Simulation summary

With PBEsol, we obtain for η2-CuAl (C2/m) a magnetization M of 0.0 Bohr magnetons per atom.
Calculations on Mg2PtGe2 (#12) with r2SCAN yield a magnetization M of 0.0 Bohr magnetons per atom.
Calculations on Cr2Te4O11 (#14) with r2SCAN+U yield a magnetization M of 0.0 Bohr magnetons per atom.
With r2SCAN, we obtain for NiMn2Se4 (#227) a magnetization M of 0.9 Bohr magnetons per atom.
Calculations on KZn4Sb3O12 (#146) with r2SCAN yield a magnetization M of 0.0 Bohr magnetons per atom.
Calculations on Na7Sr8Mn8SnH48 (#8) with r2SCAN (remark: the magnetic order is undecided) yield a magnetization M of 0.1 Bohr magnetons per atom.
With PBEsol, we obtain for Ba6Ca7 (#166) a magnetization M of 0.0 Bohr magnetons per atom.
Calculations on AcAu2Cd4 (#139) with r2SCAN yield a magnetization M of 0.0 Bohr magnetons per atom.
Calculations on Cu2ZrBr6 (#12) with r2SCAN+rVV10 yield a magnetization M of 0.0 Bohr magnetons per atom.
Calculations on CaCrF6 (#148) with r2SCAN+U (remark: the magnetic order is undecided) yield a magnetization M of 0.2 Bohr magnetons per atom.
Calculations on Y6CuAg2 (P-62m) with r2SCAN+rVV10 yield a magnetization M of 0.3 Bohr magnetons per atom.
Calculations on Lu7Y8ScO16(O2)8 (#8) with r2SCAN yield a magnetization M of 0.0 Bohr magnetons per atom.
With r2SCAN+U, we obtain for Ca4Fe9O17 (#1) (remark: the magnetic order is undecided) a magnetization M of 0.0 Bohr magnetons per atom.
With r2SCAN, we obtain for ZrGa3 (#221) a magnetization M of 0.0 Bohr magnetons per atom.
Calculations on spherocobaltite (CoCO3) with r2SCAN yield a magnetization M of 0.0 Bohr magnetons per atom.
With r2SCAN, we obtain for CaTi5O11 (Pnma) a magnetization M of 0.0 Bohr magnetons per atom.